Simulation summary

| Crystal | System | Functional | Remark | ΔE_B(Ga 2p) with respect to the pristine-film Ga average [eV] |
|---|---|---|---|---|
| amorphous InGaZnO4 of low density (5.53 g/cm³) | Ga atom (neighbours O at 1.87, 1.87 and 1.88 Å; H at 1.57 Å; nearest metal Zn at 2.94 Å; 1.57 Å from the defect) at an O vacancy holding one H (charge -1; as H on metal; the missing O was bonded to 2 In and 1 Ga; nearest metals In at 1.9 Å, Ga at 1.9 Å, In at 2.1 Å, Zn at 3.9 Å and Zn at 3.9 Å) | HSE06 ΔSCF on r²SCAN geometries | not checked against measurements; a learned potential made the glass; metals trap two of the electrons, and in HSE06 such forms are almost never as stable as charge +1; without the cell's charged background, about 0.2 eV higher per unit of positive charge | -0.26 |